Simulation summary

OFR2 predicts that Si_i[0] in Zn2CaSrSi2 [P-3m1, #164] (pure-element reservoirs, 24-atom supercell) (remark: doubtful: it includes the strain energy of another functional's geometry) has a defect formation energy of 2.00 eV. mBEEF gives a neutral N vacancy (site 2 of 2) in Hf8C3N3S2 [P-3m1] (48-atom cell, from the pure elements) (remark: doubtful: it includes the strain energy of another functional's geometry) a defect formation energy of 3.42 eV. PBEsol predicts that V_Sn[0] (next to 4 Cu) in Sn6InCu3Au2 [Cm, #8] (pure-element reservoirs, 36-atom supercell) (remark: doubtful) has a defect formation energy of 0.44 eV. HSE06 gives a neutral As vacancy (site 2 of 2) in In2AsSb [P1] (32-atom cell, from the pure elements) (remark: doubtful: it includes the strain energy of another functional's geometry) a defect formation energy of 2.75 eV. vdW-DF2 gives V_Se[0] (site 2 of 4) in Mo4SSe4Te3 [Cm, #8] (pure-element reservoirs, 24-atom supercell) (remark: doubtful: it includes the strain energy of another functional's geometry) a defect formation energy of 2.36 eV. SOGGA predicts that Ni_Cu[0] in Cu2Ni7 [P-62m, #189] (27-atom host supercell, Cu-rich regime) (remark: doubtful: it includes the strain energy of another functional's geometry) has a defect formation energy of -0.14 eV. PBEsol predicts that a neutral B interstitial in Sc8Te [P-62m] (27-atom cell, Sc-rich) has a defect formation energy of -0.04 eV. PET-MAD-S 1.6 (machine-learned potential) gives V_Nb[0] (site 2 of 2) in AlNb4GeC2 [P-6m2, #187] (pure-element reservoirs, 32-atom supercell) a defect formation energy of 3.78 eV. r2SCAN+D3(BJ)-ATM predicts that a neutral O vacancy (site 7 of 8) in zeta-V2O5 [C2/m] (42-atom cell, O-rich) has a defect formation energy of 1.96 eV. LDA gives V_Ag[0] (site 2 of 2) in CuAg2PTe4 [I-4, #82] (pure-element reservoirs, 32-atom supercell) (remark: doubtful: it includes the strain energy of another functional's geometry) a defect formation energy of 0.37 eV. SevenNet-0 (machine-learned potential) predicts that a neutral Se-on-Te antisite (site 1 of 4) in Hf3Zr2Se6Te4 [P3m1] (45-atom cell, from the pure elements) (remark: doubtful: it includes the strain energy of another functional's geometry) has a defect formation energy of -0.79 eV. HSE06 gives V_P[0] (next to 3 Mo and 3 Ta) in MoWTa2P4 [P-6m2, #187] (pure-element reservoirs, 32-atom supercell) (remark: doubtful: it includes the strain energy of another functional's geometry) a defect formation energy of 4.08 eV. r2SCAN gives Sc_Y[0] (site 1 of 3) in Sc3Y5Sb8 [R-3m, #166] (pure-element reservoirs, 32-atom supercell) a defect formation energy of 0.48 eV. PET-MAD-S 1.6 (machine-learned potential) predicts that V_La[0] (site 1 of 3) in La5As4Bi [R-3m, #166] (pure-element reservoirs, 40-atom supercell) has a defect formation energy of 6.28 eV. r2SCAN+rVV10 gives V_P[0] (next to 5 Co and 1 Ni) in NiCo3P4 [Pm, #6] (pure-element reservoirs, 32-atom supercell) a defect formation energy of 1.03 eV. AM05 gives a neutral Te vacancy in InGa2Te4 [I-4] (35-atom cell, from the pure elements) (remark: doubtful: it includes the strain energy of another functional's geometry) a defect formation energy of -0.67 eV.